When a parallel bilayer of HfS2 on H-MoTe2 midway between AbA BcA and AbA CaB stacking (registry given bottom first, anions in caps, strained to a shared lattice constant a) is calculated with r2SCAN+rVV10 (remark: not checked against measurements; rough, as the gap is nearly or fully closed), the energy relative to AbA BcA stacking is 25.84 meV per unit cell, the interlayer spacing between the facing atomic planes is 3.432 Å and the electrostatic potential step (vacuum above minus below) is -109.5 mV. We ran HSE06-D3(BJ) on r2SCAN+rVV10 geometries on a parallel bilayer of ZrS2 on H-MoTe2 midway between AbA BcA and AbA CaB stacking (registry given bottom first, anions in caps, strained to a shared lattice constant a) (remark: not checked against measurements; sensitive to the layer spacing, which this method didn't relax) and found that its energy relative to AbA BcA stacking is 46.09 meV per unit cell. We ran r2SCAN+rVV10 on a parallel bilayer of SnS2 on H-MoTe2 with its upper layer shifted 5/6 of the cell's long diagonal from AbA AbC stacking (sites lettered from the bottom, anions in capitals, strained to a common lattice, AbA BcA is at 1/3) (remark: not checked against measurements; rough, as the gap is nearly or fully closed) and found that its energy relative to AbA BcA stacking is 59.85 meV per unit cell, its interlayer spacing between the facing atomic planes is 3.717 Å and its electrostatic potential step (vacuum above minus below) is -21.3 mV. When a parallel bilayer of CdI2-type ZnCl2 on H-MoTe2 in AbA AbC stacking (registry given bottom first, anions in caps, strained to a shared lattice constant a) is calculated with rev-vdW-DF2 (remark: not checked against measurements; sensitive to the choice of valence shells), the energy relative to AbA BcA stacking is 53.92 meV per unit cell and the interlayer spacing between the facing atomic planes is 3.887 Å.